near-interface oxygen vacancy in a-HfO2/a-In2O3 (0.6 Å from interface 1 in a-In2O3, coordinated by 1 Hf and 2 In) was studied in HISS (remark: one site in one model; the glass itself may hold the carrier; a lower state of another sort isn't counted; a lower structure may be missing; the same calculation in HSE06 missed its lab check), where its trap energy ET − EV for the +2/0 transition, with respect to the a-In2O3 valence band equals 2.96 eV.